Simulation summary

AuKI₃ (space group No. 12)
functional: r²SCAN+rVV10
theoretical density: 5.31 g/cc
energy above the lowest-energy combination of other phases: 10 meV atom⁻¹
cohesive energy: 2.54 eV atom⁻¹

CaSiN₂ (space group No. 29)
functional: r²SCAN+rVV10
theoretical density: 3.32 g/cc
energy above the lowest-energy combination of other phases: 5 meV atom⁻¹
cohesive energy: 5.65 eV atom⁻¹